With r2SCAN+rVV10, we obtain for CH4 on OCH3-functionalized α-cristobalite SiO2(101) (4.9 OCH3 per nm²) (non-dissociative adsorption, θ = 0.61 nm⁻²) a shortest non-bonded adsorbate C to surface H distance of 2.85 angstrom and a largest Δr(C–H) upon adsorption of 0.002 angstrom.
Calculations on C2H6 adsorption on OH- and H-covered Ge(100)-2×1, one OH and one H per dimer, all OH on the same side of the row (non-dissociative adsorption, θ = 0.78 nm⁻²) with r2SCAN+rVV10 yield a shortest non-bonded adsorbate C to surface H distance of 2.37 angstrom, a largest Δr(C–H) upon adsorption of 0.003 angstrom and a largest change in C-C bond length on adsorption of 0.000 angstrom.